{"formula": "SrCaLaBiO6(11-3) surface", "sg": "Pc", "xc": "DFT (r2SCAN)", "surface energy [J/m²]": 1.07}
{"formula": "CaRhP", "sg": "P213", "case": "(520) surface", "xc": "DFT (r2SCAN)", "surface energy [J/m²]": 1.29}